Calculations on an O atom (bonded to 3 Ga; 2.69 Å from the defect) at interstitial H (charge -1; as a hydroxyl; nearest metals Ga at 2.3 Å, Ga at 2.5 Å, Ga at 2.6 Å, Ga at 2.9 Å and Ga at 3.2 Å) in amorphous Ga2O3 with HSE06 on r2SCAN geometries (remark: such values missed their lab check; a learned potential made the glass; metals trap two of the electrons, and in HSE06 such forms are almost never as stable as charge +1; includes a lasting rearrangement of the glass) yield a ¹⁷O quadrupolar coupling constant C_Q of 5.91 MHz.